First-principles data

Within GGA-PBEsol, tetragonal Rh₂FeGe (I4/mmm, No. 139) (spins up-up-down) is found to have a net spin moment of 0.3 μ_B/atom. In experiments on Rh2FeGe (L21 type, tetragonally distorted, I4/mmm), the saturation moment per atom is 0.547 μB (77 K, in 3 kOe field, may be unsaturated).
Within HSE, monoclinic MoV₂SrO₈ (C2/m, No. 12) (-0.75% biaxial strain in the (010) plane) is found to have a net spin moment of 0.2 μ_B/atom.